{"compound": "tetragonal MnPd9In2", "space_group": "P4/mmm", "method": "DFT (r2SCAN)", "number of 5p electrons per indium atom in filled states": 1.9, "band center ε_5p − EF of occupied In states [eV]": -3.66}
{"compound": "tetragonal C8H9F8N4NiSb", "space_group": "P4/nmm", "method": "r²SCAN+rVV10", "number of 3d electrons per nickel atom in filled states": 8.2, "occupied Ni 3d band center relative to the valence band maximum [eV]": -1.88, "number of 5s electrons per antimony atom in filled states": 0.6, "occupied Sb 5s band center relative to the valence band maximum [eV]": -9.98, "number of 5p electrons per antimony atom in filled states": 0.8, "occupied Sb 5p band center relative to the valence band maximum [eV]": -6.84}
{"compound": "monoclinic SrNiGe", "space_group": "C2/m", "method": "DFT (r2SCAN)", "number of 3d electrons per nickel atom in filled states": 9.0, "band center ε_3d − EF of occupied Ni states [eV]": -2.03, "number of 4s electrons per germanium atom in filled states": 1.6, "band center ε_4s − EF of occupied Ge states [eV]": -8.72, "number of 4p electrons per germanium atom in filled states": 3.6, "band center ε_4p − EF of occupied Ge states [eV]": -2.59}
{"compound": "hexagonal Pt2TaGa", "space_group": "P63/mmc", "method": "DFT (r2SCAN)", "number of 4p electrons per gallium atom in filled states": 2.5, "band center ε_4p − EF of occupied Ga states [eV]": -4.64}
{"compound": "columbite-(Mn) (manganese(II) niobate)", "method": "r²SCAN+U", "number of 3d electrons per manganese atom in filled states": 5.1, "occupied Mn 3d band center relative to the valence band maximum [eV]": -2.14, "number of 4d electrons per niobium atom in filled states": 2.5, "occupied Nb 4d band center relative to the valence band maximum [eV]": -4.75, "number of 2p electrons per oxygen atom in filled states": 4.9, "occupied O 2p band center relative to the valence band maximum [eV]": -3.57}
{"compound": "rhombohedral KBa3IrO6", "space_group": "R-3c", "method": "DFT (r2SCAN)", "number of 3p electrons per potassium atom in filled states": 5.9, "occupied K 3p band center relative to the valence band maximum [eV]": -13.34, "number of 5p electrons per barium atom in filled states": 5.9, "occupied Ba 5p band center relative to the valence band maximum [eV]": -12.10, "number of 5d electrons per iridium atom in filled states": 6.4, "occupied Ir 5d band center relative to the valence band maximum [eV]": -4.29}
{"compound": "monoclinic BaGaF5", "space_group": "C2/c", "method": "DFT (r2SCAN)", "number of 2p electrons per fluorine atom in filled states": 5.7, "occupied F 2p band center relative to the valence band maximum [eV]": -1.20}
{"compound": "monoclinic Na2AcPuO6", "space_group": "P21/c", "method": "r²SCAN+U", "number of 6d electrons per actinium atom in filled states": 1.0, "occupied Ac 6d band center relative to the valence band maximum [eV]": -2.28, "number of 5f electrons per actinium atom in filled states": 0.5, "occupied Ac 5f band center relative to the valence band maximum [eV]": -1.64, "number of 6d electrons per plutonium atom in filled states": 1.7, "occupied Pu 6d band center relative to the valence band maximum [eV]": -2.98}
{"compound": "monoclinic Cd2PtPuO6", "space_group": "C2/m", "method": "r²SCAN+U", "number of 5f electrons per plutonium atom in filled states": 4.9, "band center ε_5f − EF of occupied Pu states [eV]": -2.03, "number of 2p electrons per oxygen atom in filled states": 4.8, "band center ε_2p − EF of occupied O states [eV]": -3.66}
{"compound": "monoclinic RbLaSiSe4", "space_group": "P21", "method": "r²SCAN+rVV10", "number of 4p electrons per rubidium atom in filled states": 6.0, "occupied Rb 4p band center relative to the valence band maximum [eV]": -10.35, "number of 5d electrons per lanthanum atom in filled states": 1.7, "number of 4f electrons per lanthanum atom in filled states": 0.2, "occupied La 4f band center relative to the valence band maximum [eV]": -1.04, "number of 3p electrons per silicon atom in filled states": 2.3}
{"compound": "trigonal Ba3Bi2ThO9", "space_group": "P-3m1", "method": "DFT (r2SCAN)", "number of 6d electrons per thorium atom in filled states": 1.6, "band center ε_6d − EF of occupied Th states [eV]": -4.47, "number of 5f electrons per thorium atom in filled states": 0.8, "band center ε_5f − EF of occupied Th states [eV]": -3.48, "number of 2p electrons per oxygen atom in filled states": 5.0, "band center ε_2p − EF of occupied O states [eV]": -3.65}
{"compound": "C15H23AlSi", "space_group": "P-1", "method": "r²SCAN+rVV10", "number of 3p electrons per aluminum atom in filled states": 1.3, "number of 3p electrons per silicon atom in filled states": 1.9, "occupied Si 3p band center relative to the valence band maximum [eV]": -4.49, "number of 2p electrons per carbon atom in filled states": 3.3, "occupied C 2p band center relative to the valence band maximum [eV]": -4.38, "number of 1s electrons per hydrogen atom in filled states": 0.6}